TiNi7 (space group P-6m2), neutral Ti-on-Ni antisite (site 1 of 3), 24-atom cell, Ni-rich; PET-OMat-S (machine-learned potential); E_f: -0.7 eV
In₆NPAs₄ (space group C2, No. 5), neutral P on the As site (site 2 of 4), 36-atom supercell, elemental reference states; PBEsol; E_f: 0.0 eV
SrAg₆As₂ (space group P4/mmm, No. 123), neutral As-site vacancy, 36-atom supercell, elemental reference states; r2SCAN; E_f: 0.8 eV
Mg₃Y (space group Pm3̄m, No. 221), neutral Mg-site vacancy, 32-atom supercell, Y-rich conditions; PET-OMat-S (machine-learned potential); E_f: 1.2 eV
B₆P₅As (space group Cm, No. 8), neutral P-site vacancy (site 4 of 5), 24-atom supercell, elemental reference states; r2SCAN+rVV10 (remark: doubtful: it includes the strain energy of another functional's geometry); E_f: 4.9 eV
TiMo8 (space group I4/mmm), neutral Mo vacancy (next to 6 Mo and 2 Ti), 27-atom cell, Ti-rich; r2SCAN (remark: doubtful); E_f: 3.6 eV
In₄NP₃ (space group Amm2, No. 38), neutral In-site vacancy (next to 4 P), 32-atom supercell, elemental reference states; r2SCAN; E_f: 2.1 eV
Pt₄S₄Se₃Te (space group Pm, No. 6), neutral S on the Pt site (site 2 of 4), 24-atom supercell, elemental reference states; r2SCAN+D3(BJ); E_f: 2.5 eV
PdNi₂Se₂ (space group C2/m, No. 12), neutral Ni-site vacancy, 40-atom supercell, elemental reference states; r2SCAN+rVV10; E_f: 0.5 eV
VRuAg₂ (space group P4/nmm, No. 129), neutral Ru on the Ag site (next to 8 Ag and 4 Ru), 32-atom supercell, elemental reference states; PET-OMat-S (machine-learned potential); E_f: 1.2 eV
Cd₂In₂O₅ (space group R3m, No. 160), neutral Cd interstitial, 36-atom supercell, elemental reference states; SevenNet-0+D3(BJ) (machine-learned potential); E_f: 1.9 eV
Ga₂AlBAs₄ (space group R3m, No. 160), neutral Al-site vacancy, 72-atom supercell, elemental reference states; r2SCAN (remark: doubtful); E_f: 3.4 eV
Pb3SnSe4 (space group I4/mmm), neutral Se vacancy (next to 5 Pb and 1 Sn), 32-atom cell, from the pure elements; HSE06; E_f: 2.4 eV
Mg₃IrZn₈ (space group P3m1, No. 156), neutral Zn on the Mg site (next to 1 Ir, 3 Mg and 12 Zn), 36-atom supercell, elemental reference states; PBEsol; E_f: 0.7 eV
PtSiSb (space group Pbca, No. 61), neutral Pt on the Si site, 24-atom supercell, elemental reference states; r2SCAN+D3(BJ)+SOC (remark: doubtful: it includes the strain energy of another functional's geometry); E_f: 2.1 eV
MgSc2Pd3 (space group P4/mmm), neutral Pd vacancy (next to 4 Mg, 6 Pd and 4 Sc), 24-atom cell, from the pure elements; r2SCAN; E_f: 2.0 eV